DFT (PBEsol) predicts that Zr3Ge3N8 (R3) (+1.6% biaxial strain in the (0001) plane) has a calculated smallest direct gap of 1.155 eV. HSE06 hybrid DFT predicts that SnSi6Ge7 (C2) has a calculated smallest direct gap of 1.479 eV.